| formula | symmetry | system | method | remark | result |
|---|---|---|---|---|---|
| KNaLi2Se2 | P4mm | +2% biaxial strain in the (001) plane | DFT-PBE | doubtful | longest distance from Na to its first shell of neighbours 3.878 Å |
| NaAlAsI | #69 | (010) in-plane biaxial strain of +1% | DFT-PBE | - | longest distance from Na to its first shell of neighbours 3.550 Å; strain normal to the (010) plane -0.405 % |
| Na₄AgCl₅ | #71 | -1.5% strain applied along the [010] axis | DFT-PBE | - | longest distance from Na to its first shell of neighbours 2.861 Å; mean transverse strain 0.377 % |
| Na3SbAs2Cl2 | Fmm2 | at 3 GPa | DFT-PBEsol | - | longest distance from Na to its first shell of neighbours 3.369 Å; change in volume -9.047 % |
| thenardite (sodium sulfate) | #70 | (001) in-plane biaxial strain of +3% | DFT (r2SCAN) | - | longest distance from Na to its first shell of neighbours 2.529 Å; strain normal to the (001) plane -1.095 % |
| NaIO₂F₂ | #63 | (010) in-plane biaxial strain of +1.2% | DFT-PBEsol | - | longest distance from Na to its first shell of neighbours 2.383 Å; strain normal to the (010) plane -0.344 % |
| NaY₂ScS₄ | #12 | +1.5% strain applied along the [010] axis | DFT-PBE | - | longest distance from Na to its first shell of neighbours 2.801 Å; mean transverse strain -0.405 % |
| Na₃ScAs₂ | #65 | at 2 GPa | DFT-PBEsol | - | longest distance from Na to its first shell of neighbours 2.870 Å; change in volume -6.380 % |